When an isolated neutral Mo–Ba atom pair (lowest electronic state found, relative to the separate atoms) is calculated with scalar-relativistic LDA (remark: not checked against measurements), the E_int at R = 1.4 Å is 46.85 eV, the E_int at R = 1.5 Å is 29.24 eV, the E_int at R = 1.6 Å is 17.62 eV, the E_int at R = 1.8 Å is 5.122 eV, the E_int at R = 2 Å is 0.256 eV and the E_int at R = 2.2 Å is -1.105 eV.